Simulation summary

Q: What does HLE16 give for Cd6HfO8 [Fm-3m]?
A: The mean electron mass is 0.26 electron masses.

Task: estimate the HSE06 result for InBiTe2 [C2/m].
Answer: energy of formation -0.23 eV per atom

Q: What does HSEsol give for Mg3ZnO4 [Pm-3m] (at 20 GPa)?
A: The calculated band gap is 4.71 eV.

Task: estimate the PBEsol result for ordered Cd0.25Zn0.75Se0.75Te0.25 [P3m1, #156] (remark: doubtful).
Answer: lattice thermal conductivity along the c axis at 300 K 5.530 W/(m K)